Simulation summary

| formula | case | method | remark | average ICOHP of the F-Ir bonds for added F coordinated to 1 Ir [eV] | mean ICOBI per F–Ir bond, added F with 1 Ir neighbours |
|---|---|---|---|---|---|
| F adsorbed on clean Ir(111), coverage 11.8 nm⁻² | 0.76 nm² cell | r2SCAN+rVV10 | from a provisional projection | -4.39 | 0.50 |